compound & space group & functional & result \\
\hline
SrGe7P12 & R-3 & r2SCAN & gap slope with pressure 10.8 meV/GPa; calculated gap slope with log volume -0.53 eV; calculated least direct gap slope with log volume -0.41 eV; hydrostatic bulk modulus 49.0 GPa \\
Yb$_{2}$GeSe$_{4}$ & P2$_{1}$/m & r2SCAN+rVV10 & calculated band gap with spin-orbit coupling 0.00 eV \\
RbAu3Tl4 & P4/mmm & r2SCAN & interband ε2 (3 eV) 10; interband ε2 (5 eV) 3.7 \\
BaIn$_{2}$CrF$_{8}$ & P$\bar{1}$ & HSE06 & calculated band gap 3.67 eV \\
SrAg2SnSeS3 & P1 & r2SCAN+rVV10 & energy above hull 29 meV/atom; cohesive energy 3.82 eV/atom; density 5.12 g/cm³; formation energy with spin-orbit coupling -0.852 eV/atom \\
Ba$_{3}$AgAu$_{2}$ & Cmmm & r2SCAN & shear modulus 13.7 GPa; Young's modulus 36.0 GPa; Poisson ratio 0.32; density 7.84 g/cm³; hydrostatic bulk modulus 32.9 GPa; universal anisotropy index 0.05 \\
FrTlH & R$\bar{3}$m & HSE06 & calculated band gap 0.00 eV \\
SrSbF$_{7}$ & P$\bar{1}$ & r2SCAN & quadrupole coupling size (Sb) 75.6 MHz; highest NQR line (Sb) 22.6 MHz \\